First-principles data

O-covered Pt(111) at a coverage of 5.0 O atoms/nm², starting from the clean surface, reaction 1/2 O2(g) → O(surface), 0.80 nm² cell | r2SCAN+rVV10 (remark: this method missed its lab check; r2SCAN+rVV10's magnetism here may be an artefact) | mean energy of reaction for building up this coverage from zero -1.22 eV | average reaction energy from 3.7 per nm² to this coverage -0.83 eV
lone aluminum atom on a free-standing one-layer 1T-HfS₂ membrane with two S vacancies, one in each face and as near each other as possible, at the transition state for passing through | r2SCAN+rVV10 (remark: the spin state depends on the k-mesh) | Hirshfeld spin population of Al, N↑ − N↓ 0.35 μ_B | spin moment of the whole cell (N↑ − N↓) 3 μ_B
gaseous Rh(SiH3)(CO)2⁺, doublet, cation of: dicarbonyl(silyl)rhodium | ωB97X-D3(BJ) | Hirshfeld atomic charge of Rh 0.45 e | net charge on the silyl ligand from Hirshfeld analysis 0.20 e | charge per CO ligand (Hirshfeld) 0.18 e | Hirshfeld atomic spin population of rhodium 0.96 | Hirshfeld spin population on the SiH₃ ligand 0.01 | net spin population on each carbon monoxide ligand by Hirshfeld partitioning 0.01
MeSO3H adsorbed on β-Si3N4(0001) with 6.0 F and 6.0 NH per nm², coverage 0.67 per nm², intact | rev-vdW-DF2//r2SCAN+rVV10 (remark: not checked against measurements) | adsorption energy, defined as E(adsorbate/surface) − E(surface) − E(free adsorbate) -0.63 eV
gaseous GaH2Et⁺, doublet, cation of: ethyldihydridogallium | ωB97X-D3(BJ) | center–ligand internuclear distance R(Ga–H) 1.532 Å | center–ligand internuclear distance R(Ga–C) 2.289 Å | smallest carbon–gallium–hydrogen angle 102 degrees | largest C–Ga–H bond angle 104 degrees | H-Ga-H bond angle 154 degrees
gaseous SbMe2(iPr) | PBE0-D3(BJ) | dipole moment 0.84 D | HOMO eigenvalue -6.28 eV | calculated HOMO–LUMO gap 6.08 eV | zero point energy 434.5 kJ/mol | standard entropy S° at 298 K 417 J/(mol K) | strongest IR band position (harmonic) 3022 cm^-1
α-cristobalite SiO₂(101) slab with single (Q3) silanols at a coverage of 4.9 nm⁻², N atom (in a molecule with no bond to the surface; bonded to 3 C; accepting an H bond from O) of intact adsorbed NMe3, coverage 0.61 per nm² | PBEsol ΔSCF on r2SCAN+rVV10 geometries (remark: its lab check passed, but had no case like this) | nitrogen 1s ionisation energy referred to the adsorbate-free surface's vacuum level after calibration against a single measured line 405.75 eV
gas-phase reaction Pb(NEt2)4 → Pb(NEt2)3 + NEt2 | a collision-limit estimate on PBE0-D3(BJ) (remark: not checked against measurements) | log10 of an upper bound on the high-pressure rate constant in s⁻¹ at 200 °C 11.2 | log10 of an upper bound on the high-pressure rate constant in s⁻¹ at 300 °C 13.0
ZnInGaO4 in R3m, Er on Zn's site, ordered model, charge +1, no free-carrier scattering, 1e20 defects/cm³, averaged over directions | r2SCAN + T-matrix and Boltzmann transport (remark: this method missed its lab check on dopants that give free carriers; the defect's scattering is probably a little low; the real, disordered material conducts heat much less well) | phonon heat conductivity at a temperature of 200 K 28.5 W/(m K) | phonon heat conductivity at a temperature of 400 K 13.5 W/(m K) | phonon heat conductivity at a temperature of 600 K 9.10 W/(m K)
amorphous 4:2:3 indium-gallium-zinc oxide, O atom (bonded to 1 In, 1 Ga and 1 Zn at 1.88 to 2.11 Å), defect-free, quenched sample 3 | HSE06 on r2SCAN geometries (remark: such values missed their lab check; a learned potential made the glass; the sign means little, as η is near 1) | ¹⁷O quadrupolar coupling constant C_Q 4.30 MHz
Al-site Ru at the symmetric tilt grain boundary with (101) boundary plane and [010] tilt axis in θ-CuAl₂, one solute atom per 0.92 nm² | DFT (r2SCAN) (remark: not checked against measurements; a lower structure of the clean boundary exists) | change in ideal work of separation per segregant atom, Rice-Wang thermodynamic model, segregant at its most favourable site on either fracture surface (negative if embrittling) 0.47 eV | Δ(2γ_int), solute at its most stable site on either fracture surface 0.08 J m⁻² | E_seg^FS (substitutional in bulk CuAl₂ → lowest-energy site on either fracture surface, negative = bound) -0.06 eV
cubic cobalt monosilicide (CoSi) in P2₁3, isolated 1.1 nm thick (100) slab, 20 atomic layers, both faces Co/Si-terminated and cut 0.87 Å above the next Co/Si layer | PBEsol on rescaled r2SCAN geometries (remark: this method missed its lab check on elements' work functions) | Φ 4.61 eV